| compound | system | functional | remark | result |
|---|---|---|---|---|
| an O vacancy near the interface of Al2O3 on Ga-terminated GaAs(001) | 2.5 Å into the amorphous Al2O3 from interface 1, the upper cation-terminated (001) face of GaAs against Al2O3, total charge +1, reaction: H in the O vacancy → the vacancy + H on a nearby anion | HISS + transition-state theory with a kT/h prefactor | one path at one site in one model; not checked against measurements | log10(kf/s⁻¹) with zero-point energy correction at 125 °C -12.2; log10(kf/s⁻¹) with zero-point energy correction at 400 °C -1.7 |
| an N dangling bond (backed by three Ga) near the interface of SiO2 on the polar faces of Al0.25Ga0.75N | 1.0 Å into the Al0.25Ga0.75N from interface 2, the N face, (000-1), of Al0.25Ga0.75N against SiO2, total charge 0, reaction: N• + H2 → N-H + H | LC-ωPBE + transition-state theory with a kT/h prefactor | one path at one site in one model; not checked against measurements | log10(kf/s⁻¹) with zero-point energy correction at 125 °C 7.9; log10(kf/s⁻¹) with zero-point energy correction at 400 °C 10.2; decadic logarithm of the ZPVE-corrected rate constant of the reverse reaction in s⁻¹ at 125 °C -1.1; decadic logarithm of the ZPVE-corrected rate constant of the reverse reaction in s⁻¹ at 400 °C 4.9 |
| Si2=N• dangling bond near the Si₃N₄/polar Al₀.₂₅Ga₀.₇₅N interfaces | 5.2 Å into the amorphous Si3N4 from interface 1, the metal face, (0001), of Al0.25Ga0.75N against Si3N4, total charge 0, reaction: N• + H2 → N-H + H | r2SCAN + transition-state theory with a kT/h prefactor | one path at one site in one model; not checked against measurements | log10(kf/s⁻¹) with zero-point energy correction at 125 °C 6.1; log10(kf/s⁻¹) with zero-point energy correction at 400 °C 9.1; decadic logarithm of the ZPVE-corrected rate constant of the reverse reaction in s⁻¹ at 125 °C 5.0; decadic logarithm of the ZPVE-corrected rate constant of the reverse reaction in s⁻¹ at 400 °C 8.5 |
| regular germanium-germanium bond near the interface of GeO₂ on Ge(001) | 1.1 Å into the Ge from interface 1, total charge 0, reaction: Ge-Ge + H2O → Ge-OH + H-Ge | HSE06 + transition-state theory with a kT/h prefactor | one path at one site in one model; not checked against measurements | log10(kf/s⁻¹) with zero-point energy correction at 125 °C -19.4; log10(kf/s⁻¹) with zero-point energy correction at 400 °C -6.0; decadic logarithm of the ZPVE-corrected rate constant of the reverse reaction in s⁻¹ at 125 °C -0.4; decadic logarithm of the ZPVE-corrected rate constant of the reverse reaction in s⁻¹ at 400 °C 5.2 |